First-principles data

Calculations on B3 beryllium telluride with perturbation theory (r²SCAN) yield an electronic contribution to the dielectric constant as entered in AMSET of 6.9. With r2SCAN, we obtain for Sr3Pd2Au3 [P-62m] a shear modulus of 21 GPa and a Young modulus of 57 GPa. Calculations on Pr₂SeS₂ [P-3m1] with r2SCAN yield a r2SCAN Boltzmann-transport lattice thermal conductivity κl along the best-conducting direction at room temperature of 2.34 W/m-K. Calculations on Al₃Ca₃N₅ [P-1] with r²SCAN+rVV10 with independent particles and HSE06's gap yield an Abbe no. of 22.7, a spread in the absorption edge across light polarizations of 0.21 eV, a high-frequency dielectric constant ε∞ in the independent-particle approximation of 4.56, a theoretical maximum solar cell efficiency for a film 500 nm thick of 0.0 % and a linear absorption coefficient at a wavelength of 589 nm of 0.00 per μm. With r2SCAN, we obtain for a CoFe₆(11-26) slab [R-3m] a surface energy γ of 2.70 J/m2. With r2SCAN, we obtain for Pd₄SrAs₂ [P4₂/mnm] a theoretical density of 8.77 g/cm³, a signed distance to the hull of all other phases (positive above) of -5 meV/atom, a crystal binding energy relative to isolated atoms of 4.12 eV per atom and a N(EF) of 0.42 per eV per atom. Calculations on Pd₂Y₃Si₃ [Cmcm] with r²SCAN, from the optical spectrum yield a Drude plasma frequency of 2.58 eV. Calculations on an InPd₂Y₄Ge₄(201) slab [C2/m] with r2SCAN yield a surface energy γ of 1.26 J/m2.